Calculated properties

gas-phase dissociative electron attachment e⁻ + Si(OMe)3(OAc) → Si(OMe)3 + OAc⁻ / ωB97M-V//ωB97X-D3(BJ) (remark: not checked against measurements) / thermodynamic threshold energy at 0 K: 2.32 eV
AlF₃ in amorphous form, ligand transfer F* + SiHCl(CH3)2 → Cl* + SiHF(CH3)2, which hands Cl to a top Al atom (originally bonded to 5 F), 1.39 nm² cell / ωB97M-V//r2SCAN+rVV10 (remark: not checked against measurements; one site of one small amorphous model) / reactant adsorption energy before reaction (negative means binding): -1.15 eV / reaction energy ΔE = E(separated products) − E(separated reactants): -0.08 eV / energy of reaction from the isolated reactants to the adsorbed products, without desorption: -0.56 eV / desorption energy of the gaseous reaction product: 0.48 eV
Cl-transfer step from adsorbed BHCl₂ to the Cu(111) surface, BHCl₂* → BHCl* + Cl* / harmonic transition-state theory on RPBE//rev-vdW-DF2 / base-10 logarithm of the per-site reverse rate constant in s⁻¹ at 300 °C and unit coverages: 9.2 / base-10 logarithm of the reactive sticking coefficient at 300 °C: -8.5
gaseous C2HF, name: fluoroacetylene / ωB97M-V//ωB97X-D3(BJ) (remark: the ion is at best metastable) / AEA: -0.27 eV
amorphous oxide with a metal composition of In:Ga:Zn = 1:3:6, Zn atom (bonded to 4 O; to 5 O without the defect; 3.48 Å from the defect) at an O vacancy (charge +2; the missing O was bonded to 1 In and 2 Zn; nearest metals In at 2.1 Å, Zn at 2.3 Å, Zn at 3.0 Å, Ga at 3.3 Å and Zn at 3.4 Å) / r²SCAN (remark: such values missed their lab check; a learned potential made the glass) / ⁶⁷Zn NMR quadrupolar coupling parameter C_Q: 15.8 MHz / η (EFG): 0.52
lone W atom on a substrate-free pristine hexagonal bilayer SiO₂ membrane / RPBE on r2SCAN+rVV10 geometries (remark: not checked against measurements; the top is a crossing of two electronic states; a lower site may be missing; assumes that the spin changes freely) / through-sheet diffusion barrier from the deepest site: 2.73 eV
LiF(100) surface, reaction Li(CH3CN)* + F* → Li vacancy + LiF(CH3CN)(g) at a top Li atom (originally bonded to 5 F), 1.18 nm² cell / r2SCAN+rVV10 (remark: not checked against measurements) / E_des(etch product): 3.70 eV
reaction Ru(PhEt)(chd)* → Ru(chd)* + PhEt* on Ru(0001) precovered with 5.0 O per nm², 1.59 nm² cell, PhEt: ethylbenzene, chd: 1,3-cyclohexadiene / RPBE//rev-vdW-DF2 (remark: the clean surface's value is doubtful; DFT didn't follow the whole path; the saddle is mainly another motion than the bond's breaking) / TS energy shift, covered minus clean surface, gas-referenced: -0.08 eV
(101) surface of α-cristobalite SiO₂ with a single-silanol density of 4.9 nm⁻², etch step (*NH)2(*O)SiF + HF(g) → (*NH)2SiF2 + *OH (HF breaking the Si-O back bond; NH in place of two of the site's O neighbours), 1.63 nm² cell / HSE06-D3(BJ)//r2SCAN+rVV10 with a CCSD(T) cluster correction (remark: not checked against measurements) / E_ads of the reactant (negative if bound): -0.61 eV / ΔE (separated reactants → product): -0.03 eV
gas-phase reaction SiCl(CH3)3 + Si(CH3)(OSiH3)3 → Si(CH3)4 + SiCl(OSiH3)3, second reactant: a molecular model of a methyl; surface modeled: a low-k organosilicate / transition-state theory with Eckart tunneling on PW6B95-D3(BJ)//ωB97X-D3(BJ) (remark: not checked against measurements; another of the model's groups binds in the highest saddle, which may lie too low) / log10(k∞/cm³ molecule⁻¹ s⁻¹) at 100 °C: -47.0 / log10(k∞/cm³ molecule⁻¹ s⁻¹) at 200 °C: -40.4 / log10(k∞/cm³ molecule⁻¹ s⁻¹) at 300 °C: -36.2 / log10(k∞/cm³ molecule⁻¹ s⁻¹) at 400 °C: -33.1
MoO₂Cl₂* + H* → MoO₂Cl* + HCl* on the Mo/N-terminated β-Mo₂N(001) surface / harmonic transition-state theory on RPBE//rev-vdW-DF2 (remark: probably too high; only an estimate, as no saddle converged) / log10 of the forward rate constant in site⁻¹ s⁻¹ at 200 °C and unit coverages: -9.5 / log10 of the forward rate constant in site⁻¹ s⁻¹ at 300 °C and unit coverages: -5.2 / log10 of the forward rate constant in site⁻¹ s⁻¹ at 400 °C and unit coverages: -2.1 / base-10 logarithm of the per-site reverse rate constant in s⁻¹ at 300 °C and unit coverages: 11.7
gas-phase reaction Mn(mmp)2 → Mn(mmp) + mmp, mmp: 1-methoxy-2-methyl-2-propoxo / ωB97M(2)//PBE0-D3(BJ) (remark: not checked against measurements) / bond dissociation enthalpy at 298 K: 422.4 kJ/mol